Computed values

compound, symmetry, case, method, remark, isotropic ⁴⁷Ti hyperfine coupling a [MHz], axial ⁴⁷Ti hyperfine coupling b (A∥ = a + 2b) [MHz], quadrupole coupling eQVzz/h of ⁴⁷Ti [MHz], field-gradient asymmetry η, net spin on the atom (in its Voronoi cell) [electrons], net p spin on the atom (in its PAW sphere) [electrons]
anatase TiO2, I41/amd, "vacancy of Ti, charge 0, spin 1, about C1 symmetry, nucleus: Ti with 6 O at 1.77 to 2.47 Å, 3.36 Å from the atom with the most spin", HSE06, the state is in doubt, 0.02, -0.44, 53.1, 0.28, 0.004, 0.002